Calculated properties

AM05 gives VMoSiGe3 (Cm) a calculated energy band gap of 0.00 eV. mBEEF gives the (100) surface of TiRh2Al (I4/mmm) (8.2 Å film) (remark: doubtful: it includes the strain energy of another functional's geometry) a surface energy per unit area of 2.35 J/m^2. optPBE-vdW gives an As substitutional on S (next to 1 Hf and 2 Sn) in HfSn3S2Se6 (Pm) (1 of 4 replaced) (remark: doubtful: it includes the strain energy of another functional's geometry) a substitutional energy of 1.83 eV. HSEsol predicts that MgNi2Cu3 (R-3m) has a calculated energy band gap of 0.00 eV. MACE-MPA-0+D3(BJ) (machine-learned potential) gives K4Si2As3P (Cm) a G_H of 9.98 GPa, an E_Hill of 27.18 GPa, an ω_max(Γ) of the simulation cell of 420.5 cm⁻¹, a formation energy referenced to the Ibam phases of K2SiP2 and K2SiAs2 of 2.671 meV/atom, a VRH Poisson's ratio of 0.362 and a v_L (polycrystal) of 4.074 km s⁻¹. r²SCAN gives the (100) surface plane of rammelsbergite (NiAs2) (Pnnm) (thickness t = 7.1 Å) a N(E) within ~0.2 eV of E_F of 0.467 states/eV per atom. WC gives the (100) surface plane of CaTaNO2 (I4/mcm) (thickness t = 10.9 Å) an ionization potential (IP) of 4.81 eV. HISS predicts that neutral Mg on the Cu site in MgCu6O8 (Fm-3m) (simulation box of 30 atoms) has a N(E) within ~0.4 eV of E_F of 0.307 states/eV per atom.